Simulation summary

Crystal	Space group	System	Method	Remark	Result
gas-phase dissociative electron attachment e⁻ + GeHEt2 → GeEt2⁻ + H	-	-	ωB97M-V//ωB97X-D3(BJ)	not checked against measurements	thermochemical onset at 0 K 1.69 eV
germanium (100) surface, initially bare with p(2×2) buckled dimers, after adsorption of 6.3 × 10¹⁴ HF molecules/cm²	-	periodic surface cell, 1.28 nm² in area	r2SCAN+rVV10	a rebuilt layer, which a real surface needn't reach	no. of broken back bonds (whole cell) 1
amorphous HfO2 with 6.7 OH/nm²	-	reaction PH3 → PH2* + H* (with the H going to the surface's O), 1.19 nm² supercell, gas pressure 10 Pa	transition-state theory on HSE06-D3(BJ)//r2SCAN+rVV10	r2SCAN+rVV10 missed its lab check on sticking probabilities; one patch of a glass that a learned potential made; other bonds change too	Arrhenius activation energy for reaction from the adsorbed state (250 °C) 0.78 eV; base-10 logarithm of the unimolecular rate constant from the adsorbed state in s⁻¹ at 250 °C 4.0; lg(k_rev/s⁻¹), T = 250 °C 10.5; log10(r_fwd / s⁻¹) per site at 250 °C, reverse reaction neglected -0.7
single gas-phase pair of neutral Li and K atoms	-	lowest-energy state found, with respect to the isolated atoms	scalar-relativistic LDA	not checked against measurements	interaction energy ΔE_int at 0.05 Å 11629.7 eV; interaction energy ΔE_int at 0.07 Å 7417.3 eV; interaction energy ΔE_int at 0.1 Å 4417.3 eV; interaction energy ΔE_int at 0.125 Å 3121.6 eV; interaction energy ΔE_int at 0.15 Å 2323.5 eV; interaction energy ΔE_int at 0.2 Å 1428.2 eV
corundum (aluminum(III) oxide)	-	Hf atom occupying an Al lattice site (Hf_Al), net magnetization 0 μB (q = -1), 1 μB (q = -2)	HSE06	such barriers missed their lab check, and real ones can be far lower	Eb,n (classical, CC diagram, q = -1 before capture) 0.26 eV; Marcus barrier height for electron trapping at the defect with charge -1 0.25 eV
SiH4* on rutile GeO2(110) fluorinated with 5.6 on-top and 5.6 bridging F per nm²	-	undissociated, 0.93 molecules/nm²	ωB97M-V//r2SCAN+rVV10	not checked against measurements; depends on the slab's thickness	ΔE_ads (negative means binding) -0.21 eV
a-InGaZnO4	-	O atom (bonded to 2 In and 1 Ga; 3.48 Å from the defect) at interstitial H (charge -1; as a hydroxyl; nearest metals Zn at 2.6 Å, Zn at 2.7 Å, In at 2.7 Å, In at 2.9 Å and Zn at 3.4 Å)	LAK on r2SCAN geometries	such values missed their lab check; a learned potential made the glass; it may ionize in a larger cell; metals trap two of the electrons, and in HSE06 such forms are almost never as stable as charge +1	¹⁷O quadrupolar coupling constant C_Q 5.44 MHz
non-crystalline In–Ga–Zn oxide with [In]:[Ga]:[Zn] = 2:2:1	-	O atom (bonded to 3 In; 2.81 Å from the defect) at interstitial H (charge -1; as a hydroxyl; nearest metals Ga at 2.7 Å, Zn at 2.7 Å, In at 2.9 Å, In at 2.9 Å and In at 3.1 Å)	LAK on r2SCAN geometries	such values missed their lab check; a learned potential made the glass; metals trap two of the electrons, and in HSE06 such forms are almost never as stable as charge +1	¹⁷O quadrupolar coupling constant C_Q 4.99 MHz
clean (110) facet of W	-	reaction [C2H5O]* + Hf(NEtMe)4 → NEtMe* + [C2H5O]Hf(NEtMe)3 (Hf(NEtMe)4 = tetrakis(ethylmethylamido)hafnium) at a full inhibitor layer of ethanol (bound by EtOH → C2H5O* + ½ H2; 6.7 per nm²), 1.48 nm² supercell, gas pressure 10 Pa	transition-state theory on rev-vdW-DF2//r2SCAN+rVV10	not checked against measurements; a structure isn't fully relaxed; an inhibitor lifts off the surface, over an unknown barrier; from a constrained structure, not a true saddle; the final products' energy is unknown; with estimated vibrations	log10(r_net / s⁻¹) per site at 150 °C, competing reactions neglected -58.8; log10(r_net / s⁻¹) per site at 250 °C, competing reactions neglected -49.0; log10(r_net / s⁻¹) per site at 350 °C, competing reactions neglected -42.2
H_i defect in amorphous In-Ga-Zn oxide, cation ratio In:Ga:Zn = 1:3:6	-	averaged over sites	DD-PBE0 + transition-state theory with r2SCAN prefactors	a learned potential made the glass; not checked against measurements; in r2SCAN it would probably ionise first at some sites	log10 k_hop(100 °C) in s⁻¹, minimum-Ea H migration between metal cations, defect charge -1 2.6; log10 k_hop(250 °C) in s⁻¹, minimum-Ea H migration between metal cations, defect charge -1 5.6; log10 k_hop(400 °C) in s⁻¹, minimum-Ea H migration between metal cations, defect charge -1 7.3
initially bare (10-10) surface of AlN after replacing 3.2 N per nm² with 3 Br each	-	reaction N(surface) + 3 HBr(g) → 3 Br(surface) + NH3(g), periodic surface cell, 0.93 nm² in area	RPBE//r2SCAN+rVV10	not checked against measurements; a rebuilt layer, which a real surface needn't reach	mean reaction energy between zero coverage and this coverage -2.62 eV; average reaction energy from 2.2 per nm² to this coverage -0.72 eV
the gas-phase dissociative ionization e⁻ + SnCl(NMe2)2 → SnCl(NMe2)⁺ + NMe2 + 2 e⁻	-	-	PBE0-D3(BJ)//ωB97X-D3(BJ)	not checked against measurements; a structure keeps a stray imaginary mode	thermochemical onset at 0 K 8.45 eV
solid YF3	Pnma	etch reaction YF3(s) + CH4(g) → YF2(CH3)(g) + HF(g)	ωB97M-V//r2SCAN+rVV10	only r2SCAN+rVV10 has a lab check's verdict	overall reaction energy, normalized per atom removed 7.51 eV
aqueous reaction of the HF2⁻ anion with Zn(OH)(H2O)2-OGa(OH)2(H2O) (a model cluster for oxides of In, Ga, Zn or Sn, including IGZO and ITO) that breaks the Zn-O bond	-	3 added explicit waters, c(etchant) = 1 mol/L, via initial addition of the new group to the metal	ωB97M-V/C-PCM//B3LYP-D4	this method missed its lab check; includes the metal's uptake of water; the metal may hold too few waters; forms with a further bridge, which can be much lower, were left out	G(reactant complex) − G(separated reactants) at 25 °C -10.9 kJ mol⁻¹; ΔG‡(TS1) vs. separated reactants (Zn–F formation, 25 °C) -0.2 kJ mol⁻¹; free energy of intermediate 1 (bond not yet cleaved, new ligand other than water bound to the metal) at 25 °C with respect to the separated reactants -28.6 kJ mol⁻¹; Gibbs energy of the Zn–F bond-forming transition state (TS2) at 25 °C measured from the reactants at infinite separation -12.8 kJ mol⁻¹; relative Gibbs energy ΔG of INT2 (bond uncleaved, incoming non-water group bound to the metal, 25 °C, separated reactants as zero) -32.6 kJ mol⁻¹; ΔG‡ for Zn-O bond cleavage via TS3 measured from the separated reactants at 25 °C -15.8 kJ mol⁻¹
gaseous Ir(MeCp)(CO)⁻	-	anion of: carbonyl(methylcyclopentadienyl)iridium	ωB97M-V//ωB97X-D3(BJ)	-	lowest-energy spin multiplicity 2
CHOH_ads → COH_ads + H_ads on silicon-terminated Mo3Si(110)	-	-	harmonic transition-state theory on rev-vdW-DF2	this method missed its lab check on barriers	log10 of the forward rate coefficient in s⁻¹ at 200 °C 6.7; log10 of the forward rate coefficient in s⁻¹ at 300 °C 7.9; log10 of the forward rate coefficient in s⁻¹ at 400 °C 8.9; log10(k_rev/s⁻¹) at 300 °C, per site at unit coverages 10.4